| Formula | System | Theory | Remark | Reaction threshold energy from thermochemistry at 0 K [eV] |
|---|---|---|---|---|
| gas-phase dissociative electron attachment e⁻ + SnMe2F → SnMe2 + F⁻ | - | ωB97M-V//ωB97X-D3(BJ) | not checked against measurements | 0.70 |
| gas-phase ion-pair formation e⁻ + SiEt2Cl2 → SiEtCl2⁻ + C2H5⁺ + e⁻ | - | CCSD(T)//ωB97X-D3(BJ) | not checked against measurements | 9.71 |
| gas-phase dissociative electron attachment e⁻ + SiMe2(OEt) → SiMe(OEt) + CH3⁻ | - | ωB97M-V//ωB97X-D3(BJ) | not checked against measurements | 2.02 |
| gas-phase dissociative electron attachment e⁻ + SiCl4(PMe3) → SiCl3(PMe3) + Cl⁻ | - | ωB97M-V//ωB97X-D3(BJ) | not checked against measurements | 0.65 |
| gas-phase DI channel e⁻ + FCO → 2e⁻ + CO⁺ + F | - | B2GP-PLYP-D3(BJ)//ωB97X-D3(BJ) | not checked against measurements | 15.53 |
| the gas-phase ion-pair formation e⁻ + c-C3F6O → C2F3O⁺ (SMILES F[C]1OC1(F)F) (rearranged) + CF3⁻ + e⁻ | parent molecule: hexafluoropropylene oxide | r2SCAN-D4//ωB97X-D3(BJ) | not checked against measurements | 10.33 |
| gas-phase dissociative electron attachment e⁻ + ZrF4(NHMe2) → ZrF4⁻ + HNMe2 | - | PBE0-D3(BJ)//ωB97X-D3(BJ) | not checked against measurements | 0.53 |
| the gas-phase ion-pair formation e⁻ + IrMeF3 → IrF3⁻ + CH3⁺ + e⁻ | - | PBE0-D3(BJ)//ωB97X-D3(BJ) | not checked against measurements; a ground state's spin is unsure | 9.36 |
| the gas-phase dissociative ionization e⁻ + Sn(O)H → SnH⁺ + O + 2 e⁻ | - | r2SCAN-D4//ωB97X-D3(BJ) | not checked against measurements | 11.31 |
| the gas-phase dissociative electron attachment e⁻ + SiHEt3 → SiHEt2 + C2H5⁻ | - | ωB97M-V//ωB97X-D3(BJ) | not checked against measurements | 4.02 |
| gas-phase ion-pair formation e⁻ + GeCl4(NHMe2) → GeCl3(NHMe2)⁺ + Cl⁻ + e⁻ | - | r2SCAN-D4//ωB97X-D3(BJ) | not checked against measurements | 5.85 |
| the gas-phase dissociative electron attachment e⁻ + BH2(CO) → BH(CO)⁻ + H | - | B2GP-PLYP-D3(BJ)//ωB97X-D3(BJ) | not checked against measurements | 2.71 |
| the gas-phase ion-pair formation e⁻ + RhMeF → RhMe⁺ + F⁻ + e⁻ | - | ωB97M-V//ωB97X-D3(BJ) | not checked against measurements | 8.23 |
| the gas-phase ion-pair formation e⁻ + CF3COMe → CF3⁻ + CH3CO⁺ + e⁻ | parent molecule: 1,1,1-trifluoroacetone | CCSD(T)//ωB97X-D3(BJ) | not checked against measurements | 8.80 |
| gas-phase DI channel e⁻ + AsOI₂ → 2e⁻ + AsOI⁺ + I | - | CCSD(T)//ωB97X-D3(BJ) | not checked against measurements | 9.78 |
| gas-phase DI channel e⁻ + IrHCl₂ → 2e⁻ + IrHCl⁺ + Cl | - | r2SCAN-D4//ωB97X-D3(BJ) | not checked against measurements | 13.04 |